Computed values

Crystal  Case  Functional  Remark  Result
monoclinic Ga$_{2}$O$_{3}$  substitutional C on the O site (C$_\text{O}$), O site in a shell of 3 Ga, mean radius 1.87 Å, charge states 0 and -1 with net moments of 0 μB and 1 μB respectively  HISS  this method missed its lab check  (0/-1) thermodynamic transition level above the valence band edge 4.26 eV; (0/-1) thermodynamic transition level below the conduction band edge 1.13 eV
polar Pca2₁ phase of ZrO$_{2}$ with 6.25 cat.% Ti  Zr$_{30}$Ti$_{2}$O$_{64}$ SQS (one configuration), (111) film strained biaxially by +1%, collective polarization reversal, o-t-o path  r2SCAN  the same calculation in r2SCAN+rVV10 missed its lab check; real films switch at far lower fields  forward intrinsic coercive field (maximum-slope estimate from the switching path) 6.9 MV/cm; intrinsic coercive field from the maximum slope of the switching path, backward 9.8 MV/cm
Rh substituted at the Ta position in non-crystalline Ta$_{4}$N  site-averaged  RPBE on r2SCAN geometries  not checked against measurements; a learned potential made the glass; sites were chosen for an easy hop of the host's atom  binding energy with an adjacent tantalum vacancy, positive when binding is favorable -0.05 eV; E$_{m}$ into a neighbouring V_Ta 1.28 eV; vacancy-hop activation energy relative to Ta self-diffusion (migration barrier difference minus binding energy) 0.43 eV
removal of one bromine atom from an isolated SiBr$_{2}$I$_{2}$ molecule to leave SiBrI$_{2}$  -  ωB97M-V//ωB97X-D3(BJ)  not checked against measurements  bond dissociation energy (BDE) at 0 K 3.63 eV